rhombohedral ZnBi2SnO6 in R3, #146, uniaxial [11-20] strain of +1.5%, laterally clamped | PBEsol | E_strained − E_unstrained 1.507 meV atom⁻¹ | σ (uniaxial, tension positive) 2.802 GPa
monoclinic MgCdPb2O4 in Pm, #6, +5.4% shear deformation between [001] and [010] | PBEsol | computed band gap E_g 1.96 eV
AlB3P4 in Amm2 | optB86b-vdW | computed band gap E_g 0.40 eV
MoAg in Cmmm | WC | computed band gap E_g 0.00 eV
ZrSSe, two-dimensional (2D) nanosheet | PBEsol (remark: without LO-TO splitting) | highest optical phonon frequency at Γ 319 cm⁻¹
monoclinic HfZrTa2S8 in P2/m, #10 | PBE+D3(BJ) | atomic volume 20.0 Å3/atom
trigonal Cd6S5Se in P3m1, #156 | PBEsol | atomic volume 25.3 Å3/atom
LiFeS2O8 in C2/m, +1.5% biaxial strain in the (100) plane | PBEsol | lattice parameter a 7.909 Å | lattice parameter b 5.285 Å | c-axis lattice parameter 6.798 Å | ρ 2.988 g/cm^3 | mean distance to the closest neighbouring atom 1.557 Å | minimum first-shell distance around S 1.449 Å